Simulation summary

Formula & Space group & Case & Functional & Remark & r_min(Ca–Si), charge state q = +1 [angstrom] & Distance of the Ca atom from the lattice site, charge +1 [angstrom] & r_min(Ca–Si), charge state q = 0 [angstrom] & Distance of the Ca atom from the lattice site, charge 0 [angstrom] \\
\hline
3C-SiC & F-43m & Ca on C's site & DD-RSH-CAM & this charge state isn't settled & 2.44 & 0.95 & 2.45 & 0.92 \\